* Na2NiP2O7 (C2/c, No. 15): r2SCAN meta-GGA magnetic moment 0.2 μB per atom
* CdMnTe2 (Cm), +3.6% uniaxial strain along [010]: r2SCAN meta-GGA magnetic moment 0.0 μB per atom
* TiNb3Co8 (P-4m2, No. 115): DFT (PBE) magnetic moment 0.2 μB per atom
* CrCoBr4 (Cmmm, No. 65), pressure: 2 GPa: DFT (PBEsol) magnetic moment 0.2 μB per atom
* γ′-Fe4C (Pm-3m, No. 221), uniaxially strained by +3% along [111], zero transverse strain: RPBE magnetic moment 1.7 μB per atom
* Nd2AgGa (P4/mmm, No. 123), pressure: 6 GPa: PW91 magnetic moment 1.8 μB per atom
* Co2Au3In3 (P3m1, No. 156), -1.5% uniaxial strain parallel to [0001]: r2SCAN+rVV10 magnetic moment 0.4 μB per atom
* rutile molybdenum(IV) oxide (P4_2/mnm, No. 136), +3.6% uniaxial strain parallel to [001]: WC magnetic moment 0.7 μB per atom